DFT results

According to r²SCAN+rVV10, the reaction Mo(NMe2)3* + H2 → MoH(NMe2)2* + HNMe2 on methylated amorphous SiO2 (a model of SiOCH), with 2.8 Si-CH3 and 1.4 OH per nm², carrying the product of O-H* + Mo(NMe2)4 → O-Mo(NMe2)3* + HNMe2 (cell footprint 1.45 nm²) (remark: not checked against measurements; one patch of a glass that a learned potential made; the reference surface isn't in its lowest form; the reference surface relaxed to a lower form; the slab may have a lower form) has a transition-state energy (relative to the separated reactants) of 0.90 eV. At the transition-state theory on r²SCAN+rVV10 level, the reaction Ru(acac)2(CO)2 → C12H13O6Ru* + H* (by C-H scission, with the H going to the surface's N; Ru(acac)2(CO)2 = bis(acetylacetonato)dicarbonylruthenium) at a full inhibitor layer of butanethiol (bound by BuSH → C4H9S* + ½ H2; 5.6 per nm²) on bare TiN(100) (1.78 nm² cell, gas at 10 Pa) (remark: not checked against measurements; from a constrained structure, not a true saddle; the inhibitors move aside, over an unknown barrier; the reference layer relaxed to a lower form; with estimated vibrations) shows a Arrhenius activation energy of the reaction from the adsorbed state (250 °C) of 5.28 eV, a log10 of the prefactor of the reaction from the adsorbed state in s⁻¹ (250 °C) of 9.7, a log10 of the rate constant of the reaction from the adsorbed state in s⁻¹ (250 °C) of -41.1 and a log10 of the reaction probability per collision (250 °C) of -56.4. According to transition-state theory on optB88-vdW//r²SCAN+rVV10, the reaction [C6H5O]* + HfCl4 → Cl* + [C6H5O]HfCl3* at a full inhibitor layer of phenol (bound by phenol → C6H5O* + ½ H2; 2.7 per nm²) on W(110) (clean surface) (cell footprint 1.48 nm², gas pressure set to 10 Pa) (remark: not checked against measurements; from a constrained structure, not a true saddle; the top may be a constrained point on the way into the layer; with estimated vibrations) has a Arrhenius activation energy of the reaction from the adsorbed state (250 °C) of 0.30 eV, a log10 of the rate constant of the reaction from the adsorbed state in s⁻¹ (250 °C) of 10.5, a log10 of the reverse rate constant in s⁻¹ (250 °C) of 5.5 and a log10 of the forward rate per site in s⁻¹, ignoring the reverse reaction (250 °C) of 4.0. According to r²SCAN+rVV10, the reaction MoO2Cl2 → MoO2Cl* + Cl* at a full inhibitor layer of aniline (bound by aniline → C6H6N* + ½ H2; 3.3 per nm²), less one molecule per cell, on Ru(10-10) (clean surface) (cell footprint 0.92 nm²) (remark: not checked against measurements; r2SCAN+rVV10's magnetism here may be an artefact) has a reaction energy (from the separated reactants to the adsorbed products) of -2.07 eV.